Calculated properties

Q: What does r2SCAN+D3(BJ) give for In2TeSe [P-3m1]?
A: The mean electron mass is 0.10 electron masses.

Q: What does mBJ give for BaSrZrMnO6 [F-43m] (remark: not the ground state; doubtful)?
A: The mean electron mass is 0.95 electron masses.

Q: What does GAM give for BaSr2CaS4 [Cmmm] (remark: doubtful)?
A: The mean electron mass is 0.48 electron masses.

Task: estimate the r2SCAN result for Tl2Cu2HfSe4 [C2/m].
Answer: mean electron mass 0.38 electron masses

Task: estimate the r2SCAN result for Na3AgAu2C6 [C2/m].
Answer: mean electron mass 0.30 electron masses

Task: estimate the r2SCAN result for Sr4LiAg3Te4F4 [I-42m].
Answer: mean electron mass 0.27 electron masses

Task: estimate the mTASK result for Lu4Te3S2O2 [C2] (remark: doubtful).
Answer: mean electron mass 0.25 electron masses

Q: What does r2SCAN give for Al3In2P2Sb3 [Imm2] (remark: doubtful)?
A: The mean electron mass is 0.19 electron masses.

Task: estimate the PBEsol result for Mg8Ta3NbO18 [P3].
Answer: mean electron mass 1.56 electron masses

Q: What does HSEsol give for a sheet of MgMn2O8 [P-3m1] (1 layer) (remark: doubtful)?
A: The mean electron mass is 4.56 electron masses.

Task: estimate the MGGAC result for ScGeBiTe4 [R3m].
Answer: mean electron mass 0.67 electron masses

Q: What does mBJ give for InSc3O6 [Cm]?
A: The mean electron mass is 2.03 electron masses.

Task: estimate the PBEsol+D3(BJ) result for Ca3PClI2 [P4/mmm].
Answer: mean electron mass 0.30 electron masses

Task: estimate the HSE06+D3 result for In4Sb4SeS3 [Cm].
Answer: mean electron mass 0.36 electron masses

Task: estimate the PBEsol result for Rb2SiH5F [I4mm].
Answer: mean electron mass 0.57 electron masses

Q: What does r2SCAN+SOC give for Cu2TeSe3 [Cc]?
A: The mean electron mass is 0.52 electron masses.

Task: estimate the TASK result for In2Ga2BAs5 [I-4m2].
Answer: mean electron mass 0.07 electron masses

Task: estimate the LDA result for Pb6Te3SeBr4 [P1].
Answer: mean electron mass 0.25 electron masses

Task: estimate the HSE06+D3 result for Pt3SeS5 [Cm] (remark: doubtful).
Answer: mean electron mass 0.30 electron masses

Task: estimate the HSEsol result for a 2D slab of TlNbOBr4 [C2] (2-layer slab).
Answer: mean electron mass 0.57 electron masses

Q: What does r2SCAN+rVV10 give for a 2D slab of SnGeO3 [R-3] (1L)?
A: The mean electron mass is 0.92 electron masses.

Q: What does r2SCAN give for InGaS2 [C2/c]?
A: The mean electron mass is 0.30 electron masses.

Task: estimate the MS-PBEl result for CsLiCdTe2 [I-4m2].
Answer: mean electron mass 0.21 electron masses

Q: What does PBEsol give for Y4Ag4SeS3Te4 [Cm]?
A: The mean electron mass is 0.58 electron masses.